{"formula": "TaSi2", "sg": "P6222", "case": "B trapped at a vacancy of Ta, B next to 4 Si", "xc": "DFT-r2SCAN", "q_Bader(B) [e]": -2.21, "Bader atomic volume of boron [Å^3]": 13.9}